DFT results

monoclinic TiGeTe6 (space group C2/m, #12), mobile electrons
functional: HSE06 + SOC
S (900 K, doping 1e+18 cm⁻³): -24 μV K⁻¹
S (900 K, doping 1e+19 cm⁻³): -212 μV K⁻¹
S (900 K, doping 1e+20 cm⁻³): -255 μV K⁻¹
S (900 K, doping 1e+21 cm⁻³): -78 μV K⁻¹

orthorhombic TiO(SO4) (titanium oxide sulfate) (space group Pnma, #62), holes
functional: r²SCAN + SOC
S (900 K, doping 1e+18 cm⁻³): 760 μV K⁻¹
S (900 K, doping 1e+19 cm⁻³): 561 μV K⁻¹
S (900 K, doping 1e+20 cm⁻³): 362 μV K⁻¹
S (900 K, doping 1e+21 cm⁻³): 159 μV K⁻¹

monoclinic Zr2SeS3 (space group C2/m, #12), mobile electrons
functional: r²SCAN + SOC
remark: The undoped crystal's own electrons and holes change the coefficient by 10 μV/K or more up to 10¹⁸ per cm³ at 900 K, and the second set's often at heavier doping and lower temperature too. Those values hang on the gap, and on giving electrons and holes the same relaxation time. r2SCAN usually makes a gap too narrow. HSE06 gives these bands a gap of 1.26 eV
S (900 K, doping 1e+18 cm⁻³): -403 μV K⁻¹
S (900 K, doping 1e+19 cm⁻³): -484 μV K⁻¹
S (900 K, doping 1e+20 cm⁻³): -297 μV K⁻¹
S (900 K, doping 1e+21 cm⁻³): -121 μV K⁻¹

triclinic C3H12NNaO8P2 (space group P-1, #2), mobile electrons
functional: r²SCAN + SOC
S (900 K, doping 1e+18 cm⁻³): -658 μV K⁻¹
S (900 K, doping 1e+19 cm⁻³): -460 μV K⁻¹
S (900 K, doping 1e+20 cm⁻³): -262 μV K⁻¹
S (900 K, doping 1e+21 cm⁻³): -72 μV K⁻¹

monoclinic GaRbH2AsO4F3 (space group C2/c, #15), holes
functional: HSE06 + SOC
remark: The holes are so heavy that they may hop rather than move in bands, which the calculation assumes
S (900 K, doping 1e+18 cm⁻³): 869 μV K⁻¹
S (900 K, doping 1e+19 cm⁻³): 671 μV K⁻¹
S (900 K, doping 1e+20 cm⁻³): 473 μV K⁻¹
S (900 K, doping 1e+21 cm⁻³): 274 μV K⁻¹

monoclinic La4N2Te2S (space group C2/m, #12), holes
functional: r²SCAN + SOC
remark: The undoped crystal's own electrons and holes change the coefficient by 10 μV/K or more up to 10¹⁹ per cm³ at 900 K, and the second set's often at heavier doping and lower temperature too. Those values hang on the gap, and on giving electrons and holes the same relaxation time. r2SCAN usually makes a gap too narrow. HSE06 gives these bands a gap of 1.10 eV
S (900 K, doping 1e+18 cm⁻³): 194 μV K⁻¹
S (900 K, doping 1e+19 cm⁻³): 431 μV K⁻¹
S (900 K, doping 1e+20 cm⁻³): 262 μV K⁻¹
S (900 K, doping 1e+21 cm⁻³): 108 μV K⁻¹

TlBa2SbO6 (space group Fm-3m), holes
functional: HSE06 + SOC
S (900 K, doping 1e+18 cm⁻³): 668 μV K⁻¹
S (900 K, doping 1e+19 cm⁻³): 651 μV K⁻¹
S (900 K, doping 1e+20 cm⁻³): 455 μV K⁻¹
S (900 K, doping 1e+21 cm⁻³): 261 μV K⁻¹

Li2PbO3 (space group C2/c), holes
functional: r²SCAN + SOC
S (900 K, doping 1e+18 cm⁻³): 899 μV K⁻¹
S (900 K, doping 1e+19 cm⁻³): 701 μV K⁻¹
S (900 K, doping 1e+20 cm⁻³): 503 μV K⁻¹
S (900 K, doping 1e+21 cm⁻³): 304 μV K⁻¹

triclinic TiZrCa2Ge2O10 (space group P-1, #2), holes
functional: r²SCAN + SOC
S (900 K, doping 1e+18 cm⁻³): 824 μV K⁻¹
S (900 K, doping 1e+19 cm⁻³): 626 μV K⁻¹
S (900 K, doping 1e+20 cm⁻³): 428 μV K⁻¹
S (900 K, doping 1e+21 cm⁻³): 235 μV K⁻¹

tetragonal Ga4Sb3As (space group I-42m, #121), mobile electrons
functional: HSE06 + SOC
S (900 K, doping 1e+18 cm⁻³): -460 μV K⁻¹
S (900 K, doping 1e+19 cm⁻³): -305 μV K⁻¹
S (900 K, doping 1e+20 cm⁻³): -153 μV K⁻¹

orthorhombic CdCu2SiSe2S2 (space group Fmm2, #42), mobile electrons
functional: r²SCAN + SOC
S (900 K, doping 1e+18 cm⁻³): -427 μV K⁻¹
S (900 K, doping 1e+19 cm⁻³): -240 μV K⁻¹
S (900 K, doping 1e+20 cm⁻³): -105 μV K⁻¹

rhombohedral Ga2MgSe2S2 (space group R-3m, #166), holes
functional: HSE06 + SOC
S (900 K, doping 1e+18 cm⁻³): 776 μV K⁻¹
S (900 K, doping 1e+19 cm⁻³): 578 μV K⁻¹
S (900 K, doping 1e+20 cm⁻³): 380 μV K⁻¹
S (900 K, doping 1e+21 cm⁻³): 186 μV K⁻¹

SiTe2 (space group I-42d), electrons
functional: r²SCAN + SOC
remark: The undoped crystal's own electrons and holes change the coefficient by 10 μV/K or more up to 10¹⁸ per cm³ at 900 K, and the second set's often at heavier doping and lower temperature too. Those values hang on the gap, and on giving electrons and holes the same relaxation time. r2SCAN usually makes a gap too narrow. HSE06 gives these bands a gap of 1.35 eV
S (900 K, doping 1e+18 cm⁻³): -594 μV K⁻¹
S (900 K, doping 1e+19 cm⁻³): -416 μV K⁻¹
S (900 K, doping 1e+20 cm⁻³): -226 μV K⁻¹
S (900 K, doping 1e+21 cm⁻³): -80 μV K⁻¹

monoclinic Sn2CaSrTe4 (space group P2/m, #10), mobile electrons
functional: r²SCAN + SOC
S (900 K, doping 1e+18 cm⁻³): -601 μV K⁻¹
S (900 K, doping 1e+19 cm⁻³): -408 μV K⁻¹
S (900 K, doping 1e+20 cm⁻³): -238 μV K⁻¹
S (900 K, doping 1e+21 cm⁻³): -120 μV K⁻¹

monoclinic HgCu2GeSe3S (space group Cm, #8), holes
functional: r²SCAN + SOC
remark: The undoped crystal's own electrons and holes change the coefficient by 10 μV/K or more up to 10¹⁹ per cm³ at 300 K, up to 10²⁰ at 600 K and up to 10²⁰ at 900 K, and the second set's often at heavier doping and lower temperature too. Those values, of which some even have their sign reversed, hang on the gap, and on giving electrons and holes the same relaxation time. r2SCAN usually makes a gap too narrow. HSE06 gives these bands a gap of 0.58 eV
S (900 K, doping 1e+18 cm⁻³): -70 μV K⁻¹
S (900 K, doping 1e+19 cm⁻³): -35 μV K⁻¹
S (900 K, doping 1e+20 cm⁻³): 204 μV K⁻¹
S (900 K, doping 1e+21 cm⁻³): 159 μV K⁻¹

titanium(IV) oxide(B), holes
functional: HSE06 + SOC
remark: The holes are so heavy that they may hop rather than move in bands, which the calculation assumes
S (900 K, doping 1e+18 cm⁻³): 878 μV K⁻¹
S (900 K, doping 1e+19 cm⁻³): 680 μV K⁻¹
S (900 K, doping 1e+20 cm⁻³): 482 μV K⁻¹
S (900 K, doping 1e+21 cm⁻³): 284 μV K⁻¹

trigonal Bi2SmLi3 (space group P-3m1, #164), holes
functional: r²SCAN + SOC
remark: The undoped crystal's own electrons and holes change the coefficient by 10 μV/K or more up to 10²⁰ per cm³ at 300 K, up to 10²⁰ at 600 K and up to 10²⁰ at 900 K, and the second set's often at heavier doping and lower temperature too. Those values, of which some even have their sign reversed, hang on the overlap, and on giving electrons and holes the same relaxation time. r2SCAN can close a real gap. In the DFT code and without spin-orbit coupling, HSE06 gives these bands no gap
S (900 K, doping 1e+18 cm⁻³): -23 μV K⁻¹
S (900 K, doping 1e+19 cm⁻³): -22 μV K⁻¹
S (900 K, doping 1e+20 cm⁻³): -10 μV K⁻¹
S (900 K, doping 1e+21 cm⁻³): 46 μV K⁻¹

triclinic AgScCr2O8·2H2O (space group P-1, #2), holes
functional: HSE06 + SOC
remark: The holes are so heavy that they may hop rather than move in bands, which the calculation assumes
S (900 K, doping 1e+18 cm⁻³): 778 μV K⁻¹
S (900 K, doping 1e+19 cm⁻³): 580 μV K⁻¹
S (900 K, doping 1e+20 cm⁻³): 381 μV K⁻¹
S (900 K, doping 1e+21 cm⁻³): 176 μV K⁻¹

orthorhombic TaAg3Te2Se2 (space group Cmm2, #35), holes
functional: r²SCAN + SOC
S (900 K, doping 1e+18 cm⁻³): 618 μV K⁻¹
S (900 K, doping 1e+19 cm⁻³): 423 μV K⁻¹
S (900 K, doping 1e+20 cm⁻³): 245 μV K⁻¹
S (900 K, doping 1e+21 cm⁻³): 116 μV K⁻¹

hexagonal Ni3MgB2 (space group P6_422, #181), holes
functional: r²SCAN + SOC
remark: The undoped crystal's own electrons and holes change the coefficient by 10 μV/K or more up to 10²¹ per cm³ at 300 K, up to 10²¹ at 600 K and up to 10²¹ at 900 K, and the second set's often at heavier doping and lower temperature too. Those values hang on the overlap, and on giving electrons and holes the same relaxation time. r2SCAN can close a real gap
S (900 K, doping 1e+18 cm⁻³): 26 μV K⁻¹
S (900 K, doping 1e+19 cm⁻³): 26 μV K⁻¹
S (900 K, doping 1e+20 cm⁻³): 28 μV K⁻¹
S (900 K, doping 1e+21 cm⁻³): 38 μV K⁻¹

tetragonal RbSb4F13 (space group I4/m, #87), mobile electrons
functional: r²SCAN + SOC
S (900 K, doping 1e+18 cm⁻³): -748 μV K⁻¹
S (900 K, doping 1e+19 cm⁻³): -550 μV K⁻¹
S (900 K, doping 1e+20 cm⁻³): -352 μV K⁻¹
S (900 K, doping 1e+21 cm⁻³): -159 μV K⁻¹

enargite Cu3AsS4, holes
functional: r²SCAN + SOC
remark: The undoped crystal's own electrons and holes change the coefficient by 10 μV/K or more up to 10¹⁸ per cm³ at 300 K, up to 10²⁰ at 600 K and up to 10²⁰ at 900 K, and the second set's often at heavier doping and lower temperature too. Those values, of which some even have their sign reversed, hang on the gap, and on giving electrons and holes the same relaxation time. r2SCAN usually makes a gap too narrow. HSE06 gives these bands a gap of 0.94 eV
S (900 K, doping 1e+18 cm⁻³): -29 μV K⁻¹
S (900 K, doping 1e+19 cm⁻³): -6 μV K⁻¹
S (900 K, doping 1e+20 cm⁻³): 167 μV K⁻¹
S (900 K, doping 1e+21 cm⁻³): 150 μV K⁻¹

orthorhombic AuCdCsS2 (space group Cmme, #67), mobile electrons
functional: HSE06 + SOC
S (900 K, doping 1e+18 cm⁻³): -611 μV K⁻¹
S (900 K, doping 1e+19 cm⁻³): -414 μV K⁻¹
S (900 K, doping 1e+20 cm⁻³): -224 μV K⁻¹
S (900 K, doping 1e+21 cm⁻³): -73 μV K⁻¹

C2H4N8O2Rb2 (space group P21/c), electrons
functional: r²SCAN + SOC
remark: The electrons are so heavy that they may hop rather than move in bands, which the calculation assumes
S (900 K, doping 1e+18 cm⁻³): -764 μV K⁻¹
S (900 K, doping 1e+19 cm⁻³): -566 μV K⁻¹
S (900 K, doping 1e+20 cm⁻³): -366 μV K⁻¹
S (900 K, doping 1e+21 cm⁻³): -162 μV K⁻¹